First-principles data

Crystal & Symmetry & System & Theory & Result \\
\hline
SrAuZn2Sn & Imm2 & 119Sn Mössbauer spectrum & r2SCAN & Sn isomer shift δ (vs. CaSnO$_3$ or SnO$_2$) 1.93 mm/s; quadrupolar splitting for Sn 0.69 mm/s; electric field gradient V$_{zz}$ at Sn -7.46 ×10²¹ V/m²; (V$_{xx}$ − V$_{yy}$)/V$_{zz}$ at the Sn site 0.89 \\
BaSn$_2$O$_3$ & #52 & 119Sn Mössbauer spectrum & r2SCAN & Sn isomer shift δ (vs. CaSnO$_3$ or SnO$_2$) 2.25 mm/s; quadrupolar splitting for Sn 2.17 mm/s; electric field gradient V$_{zz}$ at Sn -25.5 ×10²¹ V/m²; (V$_{xx}$ − V$_{yy}$)/V$_{zz}$ at the Sn site 0.40 \\
Hf$_3$Ti$_2$Sn$_3$ & #193 & 119Sn Mössbauer spectrum & r2SCAN & Sn isomer shift δ (vs. CaSnO$_3$ or SnO$_2$) 1.61 mm/s; quadrupolar splitting for Sn -1.02 mm/s; electric field gradient V$_{zz}$ at Sn 11.8 ×10²¹ V/m²; (V$_{xx}$ − V$_{yy}$)/V$_{zz}$ at the Sn site 0.52 \\
SrSn2Sb & P4/mmm & 119Sn Mössbauer spectrum & r2SCAN+rVV10 & Sn isomer shift δ (vs. CaSnO$_3$ or SnO$_2$) 2.72 mm/s; quadrupolar splitting for Sn -1.19 mm/s; electric field gradient V$_{zz}$ at Sn 12.8 ×10²¹ V/m²; (V$_{xx}$ − V$_{yy}$)/V$_{zz}$ at the Sn site 0.90 \\
Mg4NiSn & Immm & 119Sn Mössbauer spectrum & r2SCAN & Sn isomer shift δ (vs. CaSnO$_3$ or SnO$_2$) 2.02 mm/s; quadrupolar splitting for Sn 0.51 mm/s; electric field gradient V$_{zz}$ at Sn -5.35 ×10²¹ V/m²; (V$_{xx}$ − V$_{yy}$)/V$_{zz}$ at the Sn site 0.96 \\
CeRh$_2$Sn & #38 & 119Sn Mössbauer spectrum & r2SCAN & Sn isomer shift δ (vs. CaSnO$_3$ or SnO$_2$) 1.57 mm/s; quadrupolar splitting for Sn -0.94 mm/s; electric field gradient V$_{zz}$ at Sn 10.7 ×10²¹ V/m²; (V$_{xx}$ − V$_{yy}$)/V$_{zz}$ at the Sn site 0.57 \\
Ba2Ag15Sn2 & R-3m & 119Sn Mössbauer spectrum & r2SCAN & Sn isomer shift δ (vs. CaSnO$_3$ or SnO$_2$) 2.27 mm/s; quadrupolar splitting for Sn 1.12 mm/s; electric field gradient V$_{zz}$ at Sn -13.5 ×10²¹ V/m²; (V$_{xx}$ − V$_{yy}$)/V$_{zz}$ at the Sn site 0.00 \\
CuScSnTeSe2 & Cmcm & 119Sn Mössbauer spectrum & r2SCAN & Sn isomer shift δ (vs. CaSnO$_3$ or SnO$_2$) 3.84 mm/s; quadrupolar splitting for Sn -0.37 mm/s; electric field gradient V$_{zz}$ at Sn 4.41 ×10²¹ V/m²; (V$_{xx}$ − V$_{yy}$)/V$_{zz}$ at the Sn site 0.20 \\
Ti$_3$SnB & #194 & 119Sn Mössbauer spectrum & r2SCAN & Sn isomer shift δ (vs. CaSnO$_3$ or SnO$_2$) 1.52 mm/s; quadrupolar splitting for Sn 0.24 mm/s; electric field gradient V$_{zz}$ at Sn -2.88 ×10²¹ V/m²; (V$_{xx}$ − V$_{yy}$)/V$_{zz}$ at the Sn site 0.00 \\
RuZnSn4 & I4/mcm & 119Sn Mössbauer spectrum & r2SCAN & Sn isomer shift δ (vs. CaSnO$_3$ or SnO$_2$) 2.11 mm/s; quadrupolar splitting for Sn -0.52 mm/s; electric field gradient V$_{zz}$ at Sn 5.52 ×10²¹ V/m²; (V$_{xx}$ − V$_{yy}$)/V$_{zz}$ at the Sn site 0.96 \\
Ti$_3$Ta$_3$Sn$_2$ & #155 & 119Sn Mössbauer spectrum & r2SCAN & Sn isomer shift δ (vs. CaSnO$_3$ or SnO$_2$) 1.39 mm/s; quadrupolar splitting for Sn -0.03 mm/s; electric field gradient V$_{zz}$ at Sn 0.35 ×10²¹ V/m²; (V$_{xx}$ − V$_{yy}$)/V$_{zz}$ at the Sn site 0.00 \\
InSnO$_2$F & #99 & 119Sn Mössbauer spectrum & r2SCAN+rVV10 & Sn isomer shift δ (vs. CaSnO$_3$ or SnO$_2$) 3.28 mm/s; quadrupolar splitting for Sn 1.23 mm/s; electric field gradient V$_{zz}$ at Sn -14.9 ×10²¹ V/m²; (V$_{xx}$ − V$_{yy}$)/V$_{zz}$ at the Sn site 0.00 \\
Heusler Rh2MnSn & Fm-3m & 119Sn Mössbauer spectrum & r2SCAN & Sn isomer shift δ (vs. CaSnO$_3$ or SnO$_2$) 1.25 mm/s; quadrupolar splitting for Sn 0.00 mm/s \\
NiAu$_2$Sn$_2$ & #141 & 119Sn Mössbauer spectrum & r2SCAN & Sn isomer shift δ (vs. CaSnO$_3$ or SnO$_2$) 2.20 mm/s; quadrupolar splitting for Sn 1.50 mm/s; electric field gradient V$_{zz}$ at Sn -17.9 ×10²¹ V/m²; (V$_{xx}$ − V$_{yy}$)/V$_{zz}$ at the Sn site 0.25 \\
TiNb$_5$Sn$_2$ & #115 & 119Sn Mössbauer spectrum & r2SCAN & Sn isomer shift δ (vs. CaSnO$_3$ or SnO$_2$) 1.41 mm/s; quadrupolar splitting for Sn -0.10 mm/s; electric field gradient V$_{zz}$ at Sn 1.16 ×10²¹ V/m²; (V$_{xx}$ − V$_{yy}$)/V$_{zz}$ at the Sn site 0.22 \\
CaMg$_5$Sn$_2$ & #71 & 119Sn Mössbauer spectrum & r2SCAN & Sn isomer shift δ (vs. CaSnO$_3$ or SnO$_2$) 1.88 mm/s; quadrupolar splitting for Sn 0.42 mm/s; electric field gradient V$_{zz}$ at Sn -4.75 ×10²¹ V/m²; (V$_{xx}$ − V$_{yy}$)/V$_{zz}$ at the Sn site 0.69 \\